Calculated properties

formula, symmetry, method, σ_abs/V for a small spherical nanoparticle in water at λ = 400–700 nm [μm²/μm³], σ_abs/V for a small spherical nanoparticle in water at λ = 700–1350 nm [μm²/μm³]
Sc4ZnS2, #63, r²SCAN, 24, 7.5